ωB97M(2)//PBE0-D3(BJ) run on gas-phase reaction NbHF4 → NbF3 + HF (remark: not checked against measurements; the products need a change of spin) finished: one-step activation enthalpy at 298 K = 223.3 kJ mol⁻¹
r2SCAN run on amorphous InGaZnO4 of low density (5.53 g/cm³), In atom (neighbours O at 2.01, 2.14 and 2.23 Å; nearest metal Zn at 2.61 Å; 2.96 Å from the defect) with the most spin in its sphere at an O vacancy holding one H (charge 0; as H on metal; the missing O was bonded to 3 In and 1 Ga; nearest metals Ga at 1.9 Å, In at 2.6 Å, In at 2.6 Å, In at 3.2 Å and Ga at 3.2 Å) (remark: not checked against measurements; a learned potential made the glass; this method's Ga and In couplings were 30 to 70% too small in two measured radicals; the isotropic part lacks core polarization; this form is never the stable one in HSE06) finished: ¹¹⁵In Fermi contact hyperfine coupling = 4494 MHz, principal ¹¹⁵In hyperfine coupling constant of least magnitude = 4396 MHz, principal value of A(¹¹⁵In) with the second-largest magnitude = 4401 MHz, largest-magnitude principal value of the ¹¹⁵In hyperfine tensor = 4684 MHz
r2SCAN-D4//ωB97X-D3(BJ) run on gas-phase SiF₂(SH) fragmenting into SiF(SH) and atomic fluorine (remark: not checked against measurements) finished: BDE at 0 K = 4.87 eV
ωB97X-D3(BJ) run on gaseous NiCl2⁺, doublet, cation of: nickel dichloride (remark: a ground state's spin is unsure) finished: net Hirshfeld charge on the Ni atom = 0.79 e, Hirshfeld (stockholder) charge of each Cl atom = 0.10 e, Hirshfeld atomic spin population of nickel = 1.64, Hirshfeld Nα − Nβ for each Cl atom = -0.32